Computed values

Crystal, Case, Theory, Remark, Result
Si0.75Ge0.25(001)/SiO2 interface with Si0.75Ge0.25 pseudomorphically strained to Si, "Si dangling bond (backed by two Si and one Ge, a model of the Pb1 centre) with added F near the interface, 1.0 angstroms inside the Si0.75Ge0.25 from interface 1", DFT-HSE06, "one site in one model; the site was built around H, so may be tight; a lower structure may be missing; not checked against measurements", "binding energy Eb referenced to an isolated F atom, positive for a bound state, with the defect charge unchanged at 0 5.36 eV; binding energy relative to an isolated F atom (positive if bound) with the Fermi level at the valence band maximum of Si0.75Ge0.25 5.36 eV; binding energy with respect to free atomic fluorine for a mid-gap Fermi level in Si0.75Ge0.25 (positive means favourable) 5.36 eV; binding energy relative to an isolated F atom with the Fermi level at the conduction band minimum of Si0.75Ge0.25 (positive = bound) 5.23 eV"
regular Ge-Ge bond plus F near the nitrided-GeO2-on-Ge(001) interface, 1.1 angstroms inside the germanium from interface 2, DFT-HSE06, one site in one model; the passivant doesn't stay bonded at the defect; not checked against measurements, "F binding energy with respect to the isolated atom, Fermi energy at the conduction-band edge of Ge (positive if binding is favourable) 3.33 eV"
a regular Si-Si bond with added F near the interface of Si4O5N2 on Si(001), 0.1 Å into the amorphous Si4O5N2 from interface 2, DFT-r2SCAN, one site in one model; a lower state of another sort isn't counted; not checked against measurements, binding energy relative to an isolated F atom with the Fermi level at the Si valence band maximum (positive = bound) 4.13 eV
Al_Ga accompanied by added F near the interface of an a-SiO2 layer on a-InGaZnO4 (model #2), at a depth of 2.3 Å in amorphous InGaZnO4 from interface 1, DFT-HSE06, one site in one model; the passivant doesn't stay bonded at the defect; its depth differs with its charge; not checked against measurements, "fluorine binding energy (positive when bound, relative to the free atom) for a midgap Fermi level in amorphous InGaZnO4 2.55 eV; binding energy with respect to atomic F (positive = exothermic binding) at EF = EC of amorphous InGaZnO4 3.86 eV"
"•N≡Al2Ga dangling bond with an added F, near the interface of SiO2 on polar-face Al0.25Ga0.75N", 1.0 Å into the Al0.25Ga0.75N from its (000-1) nitrogen-face interface with SiO2 (interface 2), DFT-r2SCAN, "one site in one model; the site was built around H, so may be tight; a lower structure may be missing; not checked against measurements", "binding energy Eb referenced to an isolated F atom, positive for a bound state, with the defect charge unchanged at 0 2.01 eV; binding energy relative to an isolated F atom (positive if bound) with the Fermi level at the valence band maximum of Al0.25Ga0.75N 2.01 eV"
substitutional C on the Si site with added F near the SiO2/4H-SiC{0001} interface, "3.2 Å deep in 4H-SiC, interface 1, Si-face (0001) 4H-SiC/SiO2", DFT-HSE06, one site in one model; its depth differs with its charge; not checked against measurements, "binding energy Eb referenced to an isolated F atom, positive for a bound state, with the defect charge unchanged at +1 2.83 eV; binding energy Eb referenced to an isolated F atom, positive for a bound state, with the defect charge unchanged at 0 0.71 eV; binding energy Eb referenced to an isolated F atom, positive for a bound state, with the defect charge unchanged at -1 1.47 eV; F removal energy referenced to the free atom at EF = (Ec + Ev)/2 of 4H-SiC (positive if bound) 0.92 eV; energy cost of removing the bound F as a free atom with EF at the conduction band edge of 4H-SiC 1.21 eV"